Q: What does SCAN+rVV10 give for In₂O (P-3m1, no. 164)?
A: The E_f is -0.80 eV per atom.

Task: estimate the MACE-MPA-0 (machine-learned potential) result for Ba3SrSn2O8 (Amm2).
Answer: E_f -2.48 eV per atom

Q: What does DFT-PBEsol give for NaAgS (Cmme, no. 67)?
A: The E_f is -0.58 eV per atom.

Task: estimate the SevenNet-l3i5 (machine-learned potential) result for Cu₂ScAlO₄ (R-3m, no. 166).
Answer: E_f -2.16 eV per atom

Q: What does SevenNet-l3i5 (machine-learned potential) give for Ti2NbWCo4Al4 (Cm)?
A: The E_f is -0.39 eV per atom.

Task: estimate the r2SCAN+D3(BJ) result for AsS2 (P-3m1).
Answer: E_f -0.04 eV per atom

Q: What does TM give for Rb₃NbSe₂Te₂ (Fmm2, no. 42) (remark: doubtful: it includes the strain energy of another functional's geometry)?
A: The E_f is -0.97 eV per atom.

Task: estimate the HSE06+D3(BJ) result for PtNb2Te6 (C2/m) (remark: doubtful: it includes the strain energy of another functional's geometry).
Answer: E_f -0.48 eV per atom

Q: What does PET-OMat-S (machine-learned potential) give for BaHfP₂ (R-3m, no. 166)?
A: The E_f is -1.12 eV per atom.

Task: estimate the SCAN result for HfTi5Sn4 (P4/m) (remark: doubtful: it includes the strain energy of another functional's geometry).
Answer: E_f -0.36 eV per atom

Q: What does DFT-HSE06 give for Mg₃HfIr₈ (P3m1, no. 156) (remark: doubtful: it includes the strain energy of another functional's geometry)?
A: The E_f is -0.47 eV per atom.

Task: estimate the revTPSS result for FeBiTe (P21/c) (remark: doubtful: it includes the strain energy of another functional's geometry).
Answer: E_f -0.02 eV per atom

Task: estimate the PET-MAD-S 1.6 (machine-learned potential) result for TlAgPtF₆ (P312, no. 149).
Answer: E_f -1.64 eV per atom

Task: estimate the DFT-PBEsol result for Na2LiSbSe4 (I-4).
Answer: E_f -0.70 eV per atom

Q: What does HSE06+D3(BJ) give for C₆H₂I₂N₂O (P2₁2₁2₁, no. 19) (remark: doubtful: it includes the strain energy of another functional's geometry)?
A: The E_f is 0.17 eV per atom.

Q: What does vdW-DF-cx give for La₃RuSn (Pm-3m, no. 221)?
A: The E_f is -0.41 eV per atom.

Task: estimate the PET-OMat-S (machine-learned potential) result for Pt2NiGa (P4/mmm).
Answer: E_f -0.43 eV per atom

Q: What does DFT-r2SCAN give for Ti3AsO2 (P-3m1)?
A: The E_f is -1.85 eV per atom.

Q: What does DFT-HSE06 give for PbNbO₃ (Pm-3m, no. 221) (remark: doubtful: it includes the strain energy of another functional's geometry)?
A: The E_f is -2.02 eV per atom.

Q: What does vdW-DF-C09 give for LaZnGeI (R-3m) (remark: doubtful: it includes the strain energy of another functional's geometry)?
A: The E_f is -1.07 eV per atom.

Q: What does MACE-MPA-0 (machine-learned potential) give for HfGe₃ (Cmcm, no. 63)?
A: The E_f is -0.30 eV per atom.

Task: estimate the rVV10 result for C4H6N2S2Sn (Pmmn).
Answer: E_f -0.06 eV per atom

Task: estimate the RPA@r2SCAN result for HfPdNiGa (F-43m).
Answer: E_f -0.61 eV per atom

Task: estimate the BEEF-vdW result for Li₂BeSiTe₄ (Ama2, no. 40) (remark: doubtful: it includes the strain energy of another functional's geometry).
Answer: E_f -0.36 eV per atom

Task: estimate the DFT-PBEsol result for SrIrIn₂ (Cmcm, no. 63).
Answer: E_f -0.42 eV per atom

Q: What does PET-MAD-S 1.6 (machine-learned potential) give for W16AgAu (C2/m)?
A: The E_f is 0.22 eV per atom.

Q: What does AM05 give for TiTaRu₂Ga₄ (P4mm, no. 99) (remark: doubtful: it includes the strain energy of another functional's geometry)?
A: The E_f is -0.28 eV per atom.

Task: estimate the DFT-PBEsol result for Ba₅YN₆ (C2/m, no. 12).
Answer: E_f -0.30 eV per atom

Task: estimate the DFT-r2SCAN result for Sb₃GaPAs₃ (Cm, no. 8) (remark: doubtful: it includes the strain energy of another functional's geometry).
Answer: E_f 0.07 eV per atom

Task: estimate the DFT-r2SCAN result for Y₂CN₂O₂ (P6₃/mmc, no. 194).
Answer: E_f -2.47 eV per atom

Task: estimate the DFT-r2SCAN result for ScTiP₂ (P4/mmm, no. 123).
Answer: E_f -1.41 eV per atom

Task: estimate the DFT-r2SCAN result for SnGe₂SiO₈ (P-4, no. 81).
Answer: E_f -1.99 eV per atom